compound, symmetry, system, functional, remark, result
AgHgSBr, Pmma, p-type transport, HSE06 with spin–orbit coupling, -, Seebeck coefficient S at T = 900 K and doping concentration 1e+18 cm⁻³ 790 uV/K; Seebeck coefficient S at T = 900 K and doping concentration 1e+19 cm⁻³ 591 uV/K; Seebeck coefficient S at T = 900 K and doping concentration 1e+20 cm⁻³ 393 uV/K; Seebeck coefficient S at T = 900 K and doping concentration 1e+21 cm⁻³ 193 uV/K
Ca4AsPO, I4mm, electrons, HSE06 with spin–orbit coupling, -, Seebeck coefficient S at T = 900 K and doping concentration 1e+18 cm⁻³ -513 uV/K; Seebeck coefficient S at T = 900 K and doping concentration 1e+19 cm⁻³ -317 uV/K; Seebeck coefficient S at T = 900 K and doping concentration 1e+20 cm⁻³ -143 uV/K
Ba4SbPO, I4mm, p-type transport, HSE06 with spin–orbit coupling, -, Seebeck coefficient S at T = 900 K and doping concentration 1e+18 cm⁻³ 564 uV/K; Seebeck coefficient S at T = 900 K and doping concentration 1e+19 cm⁻³ 374 uV/K; Seebeck coefficient S at T = 900 K and doping concentration 1e+20 cm⁻³ 198 uV/K; Seebeck coefficient S at T = 900 K and doping concentration 1e+21 cm⁻³ 95 uV/K
ZnP2, Pna21, electrons, r2SCAN with spin–orbit coupling, -, Seebeck coefficient S at T = 900 K and doping concentration 1e+18 cm⁻³ -677 uV/K; Seebeck coefficient S at T = 900 K and doping concentration 1e+19 cm⁻³ -479 uV/K; Seebeck coefficient S at T = 900 K and doping concentration 1e+20 cm⁻³ -285 uV/K; Seebeck coefficient S at T = 900 K and doping concentration 1e+21 cm⁻³ -110 uV/K
monoclinic Ba2MgSi2O7, -, n-type carriers, r2SCAN with spin–orbit coupling, -, Seebeck coefficient S at T = 900 K and doping concentration 1e+18 cm⁻³ -539 uV/K; Seebeck coefficient S at T = 900 K and doping concentration 1e+19 cm⁻³ -342 uV/K; Seebeck coefficient S at T = 900 K and doping concentration 1e+20 cm⁻³ -159 uV/K
AgPS, Pnma, n-type carriers, r2SCAN with spin–orbit coupling, "The undoped crystal's own electrons and holes change the coefficient by 10 μV/K or more up to 10¹⁹ per cm³ at 600 K and up to 10²⁰ at 900 K, and the second set's often at heavier doping and lower temperature too. Those values hang on the gap, and on giving electrons and holes the same relaxation time. r2SCAN usually makes a gap too narrow. HSE06 gives these bands a gap of 0.89 eV", Seebeck coefficient S at T = 900 K and doping concentration 1e+18 cm⁻³ -91 uV/K; Seebeck coefficient S at T = 900 K and doping concentration 1e+19 cm⁻³ -172 uV/K; Seebeck coefficient S at T = 900 K and doping concentration 1e+20 cm⁻³ -276 uV/K; Seebeck coefficient S at T = 900 K and doping concentration 1e+21 cm⁻³ -93 uV/K
K2AgAs, Cmcm, n-type carriers, HSE06 with spin–orbit coupling, -, Seebeck coefficient S at T = 900 K and doping concentration 1e+18 cm⁻³ -578 uV/K; Seebeck coefficient S at T = 900 K and doping concentration 1e+19 cm⁻³ -382 uV/K; Seebeck coefficient S at T = 900 K and doping concentration 1e+20 cm⁻³ -202 uV/K; Seebeck coefficient S at T = 900 K and doping concentration 1e+21 cm⁻³ -90 uV/K
AgMgVO4, Pnma, holes, r2SCAN with spin–orbit coupling, -, Seebeck coefficient S at T = 900 K and doping concentration 1e+18 cm⁻³ 857 uV/K; Seebeck coefficient S at T = 900 K and doping concentration 1e+19 cm⁻³ 658 uV/K; Seebeck coefficient S at T = 900 K and doping concentration 1e+20 cm⁻³ 460 uV/K; Seebeck coefficient S at T = 900 K and doping concentration 1e+21 cm⁻³ 262 uV/K
B2 BaS, -, p-type transport, r2SCAN with spin–orbit coupling, -, Seebeck coefficient S at T = 900 K and doping concentration 1e+18 cm⁻³ 779 uV/K; Seebeck coefficient S at T = 900 K and doping concentration 1e+19 cm⁻³ 581 uV/K; Seebeck coefficient S at T = 900 K and doping concentration 1e+20 cm⁻³ 384 uV/K; Seebeck coefficient S at T = 900 K and doping concentration 1e+21 cm⁻³ 205 uV/K
La2Ag2Ti3O10, I4/mmm, n-type carriers, r2SCAN with spin–orbit coupling, -, Seebeck coefficient S at T = 900 K and doping concentration 1e+18 cm⁻³ -580 uV/K; Seebeck coefficient S at T = 900 K and doping concentration 1e+19 cm⁻³ -383 uV/K; Seebeck coefficient S at T = 900 K and doping concentration 1e+20 cm⁻³ -193 uV/K; Seebeck coefficient S at T = 900 K and doping concentration 1e+21 cm⁻³ -95 uV/K
ZrS2, R-3m, p-type transport, HSE06 with spin–orbit coupling, -, Seebeck coefficient S at T = 900 K and doping concentration 1e+18 cm⁻³ 721 uV/K; Seebeck coefficient S at T = 900 K and doping concentration 1e+19 cm⁻³ 524 uV/K; Seebeck coefficient S at T = 900 K and doping concentration 1e+20 cm⁻³ 326 uV/K; Seebeck coefficient S at T = 900 K and doping concentration 1e+21 cm⁻³ 144 uV/K
RbKS, Pnma, n-type carriers, HSE06 with spin–orbit coupling, -, Seebeck coefficient S at T = 900 K and doping concentration 1e+18 cm⁻³ -489 uV/K; Seebeck coefficient S at T = 900 K and doping concentration 1e+19 cm⁻³ -294 uV/K; Seebeck coefficient S at T = 900 K and doping concentration 1e+20 cm⁻³ -122 uV/K